DFT results

1. Ga2AsP (Pmc21): GAM polycrystalline shear wave velocity 3.223 km/s, Debye temperature ΘD from the average sound velocity 374.4 K
2. Au₂GaSb₂ (Cmc2₁): HSEsol calculated E_gap 0.00 eV
3. Ca3Sn2GeF18 (R32): r²SCAN median photon energy of the optical transitions 14.23 eV
4. La₃Co₇Pd₂ (R-3m), in the unit cell of La₃Ir₇Pd₂: DFT-LDA magnetic moment per atom 0.66 μB per atom